Within HSE06, Zr7AlN2 (Fm-3m) is found to have a νH of 0.329, a polycrystalline longitudinal sound velocity of 5.986 km s⁻¹, an aggregate shear-wave velocity VS of 3.025 km s⁻¹ and a Debye temperature from elastic constants of 383.4 K.